## B20 iron monosilicide (001), 11.2 Å thick film
PBEsol results
remark: doubtful
calculated VBM–CBM gap: 0.00 eV
observed: bulk FeSi (ε, B20, P213): band gap 0.06 eV

## CuO (P42/mmc), (101) surface, 10.3 Å film
SevenNet-0 (machine-learned potential) results
γ<sub>surf</sub>: 0.60 J m-2

## Ta<sub>2</sub>VO<sub>6</sub> (P4<sub>2</sub>/mnm, No. 136), neutral antisite Ta on the vanadium sublattice, 36 atoms/cell
PBE results
remark: doubtful: the moment doesn't fit the electron count, so bands are partly filled on this k-mesh
M<sub>tot</sub> per cell: 4.704 μB
largest single-site spin moment (m<sub>max</sub>): 2.186 μB

## MoReS<sub>2</sub>Se<sub>2</sub> (P1, No. 1), substitutional As impurity at the S site (site 4 of 4), on 1 of 8 sublattice sites
r2SCAN+rVV10 results
electronic DOS in a window of about ±0.4 eV centered on the Fermi energy: 0.316 states/eV per atom

## HfZrN (Pmn2<sub>1</sub>, No. 31), substitutional Ta impurity at the Zr site, on 1 of 8 sublattice sites
LDA results
remark: doubtful: it includes the strain energy of another functional's geometry
ΔE<sub>sub</sub>: 0.58 eV

## Ti<sub>2</sub>NbN<sub>3</sub> (001) (Immm, No. 71), 18.3 Å thick film
PBE results
electronic DOS in a window of about ±0.2 eV centered on the Fermi energy: 0.445 states/eV per atom

## TiTaSi<sub>2</sub> (010) (P-6m2, No. 187), 4.4 Å thick film
PBEsol results
mean nearest-neighbor separation: 2.554 Å
slab thickness between the outermost nuclei: 2.582 Å
closest atom–atom distance: 2.518 Å

## In<sub>3</sub>GaSe<sub>3</sub>S (Cm, No. 8)
HSE06@PBE results
calculated lowest direct band-gap energy E<sub>dir</sub>: 1.183 eV

## Al<sub>5</sub>P<sub>2</sub>As<sub>3</sub> (11-20) (R3m, No. 160), 5.9 Å thick film
PBEsol results
ionization potential: 5.44 eV

## Y<sub>2</sub>CdZrO<sub>6</sub> (001) (P2<sub>1</sub>/c, No. 14), 5.8 Å thick film
PBE results
γ<sub>surf</sub>: 0.99 J m-2

## chalcopyrite silver gallium diselenide (110), 4.3 Å thick film
HSE06@PBE results
EA: 3.62 eV

## KLaTi<sub>2</sub>O<sub>6</sub> (I-42m, No. 121)
r2SCAN results
remark: doubtful
harmonic mean of the directional hole effective masses: 1.271 mₑ